First-principles data

Within r2SCAN with HSE06 band edges, the Al_Zn defect in SrZn2(AsO4)2 (No. 14) (site 4e at 0.08 0.69 0.05, in the growth that favours it most) is found to have a formation energy in the +1 charge state with the Fermi level at the valence band maximum of -2.78 eV and a formation energy in the -1 charge state with the Fermi level at the valence band maximum of 5.54 eV.
Within r²SCAN, the (111) Ti8ON7 surface (No. 225) (top layer a half layer of Ti, then 4 N and, on the other side, top layer a half layer of Ti, then ON3) is found to have a mean surface energy γ of 3.10 J m⁻² and an isotropic part of the mean tensile surface stress of 0.3 N/m.
Within r2SCAN with HSE06 band edges, the V_Na defect in KNaS (No. 62) (remark: further charges may be stable) is found to have a no. of unpaired e⁻ (charge 0) of 1 and a no. of unpaired e⁻ (charge -1) of 0.00.
C on Al's site next to C on O's site in alpha-Al2O3 (R-3c) was studied in r²SCAN (remark: a level of C_Al–C_O may be missing), where its metastable (2+/3+) CTL above the VBM equals 2.45 eV, its metastable (1+/2+) CTL above the VBM equals 1.97 eV, its metastable (0/1+) CTL above the VBM equals 1.92 eV, its metastable (2−/1−) CTL above the VBM equals 5.38 eV and its metastable (3−/2−) CTL above the VBM equals 4.34 eV.
the (11-20) La7Mo7O30 surface (No. 148) (top layer O, then O and La) was studied in r2SCAN+U, where its specific surface energy equals 0.47 J m⁻².
Within DD-RSH-CAM, the Sc_i defect in Sr3Sc2O6 (No. 139) is found to have a (2+/3+) CTL above the VBM of 3.97 eV and a (2+/3+) CTL below the CBM of 1.55 eV.
Within HSE, the (011) face of Rb2BiMoO4(PO4) (No. 73) (top layer Rb, then BiO, from the bulk band edges) is found to have a CBM depth below vacuum of 1.33 eV.
The Sb_Ge defect in SrCu2GeSe4 (No. 40) (in the growth that favours it most) was studied in r2SCAN with HSE06 band edges, where its formation energy in the +1 charge state with the Fermi level at the valence band maximum equals 0.48 eV, its formation energy in the 0 charge state with the Fermi level at the valence band maximum equals 1.22 eV, its formation energy in the -1 charge state with the Fermi level at the valence band maximum equals 2.38 eV and its formation energy in the -2 charge state with the Fermi level at the valence band maximum equals 4.48 eV.